Calculated properties

When ZrCp(NMe2)3 adsorbed on bare amorphous InGaZnO4 (coverage 0.86 per nm², reacted: split into ZrC9H17N2 (on O and Zn) and C2H6N (on Ga), 1 Zr-N bond opened) is calculated with rev-vdW-DF2//r2SCAN+rVV10 (remark: not checked against measurements; one small patch, and a learned potential made the glass; other products may be lower), the reaction energy for chemisorption from the gas, with reaction at the surface (negative = exothermic) is -3.35 eV. When Rh5Ge3 (space group Pbam) (at the r2SCAN equilibrium geometry, lattice constants ordered c < a < b) is calculated with LAK, the a-axis ρ₀λ figure of merit in the constant-mean-free-path approximation is 18.7 ×10⁻¹⁶ Ω m², the ρ₀λ product along b (constant mean free path approximation) is 28.8 ×10⁻¹⁶ Ω m², the ρ₀λ product along c (constant mean free path approximation) is 15.9 ×10⁻¹⁶ Ω m² and the ρ_0λ from the directionally averaged conductivity in the constant-mean-free-path approximation is 19.9 ×10⁻¹⁶ Ω m². When CH4 adsorbed on hydroxylated α-Al2O3(0001), with 15.3 bridging OH per nm² (coverage 0.73 per nm², intact) is calculated with r2SCAN+rVV10, the deformation energy of the surface is 0.00 eV, the adsorbate contribution to the deformation energy is 0.00 eV, the interaction energy between the deformed adsorbate and the deformed surface is -0.17 eV, the E_c^nl contribution to E_ads is -0.10 eV, the zero-point vibrational energy difference upon adsorption is 0.03 eV and the highest adsorbate harmonic frequency is 3139 cm-1. When Ta at the Σ3 (110) twist grain boundary in bcc Mo (one solute atom per 0.84 nm²) is calculated with RPBE (remark: only its sign in r2SCAN was checked against measurements), the Rice-Wang change in work of separation per solute atom, solute at its most stable site on either fracture surface (negative if embrittling) is -0.04 eV.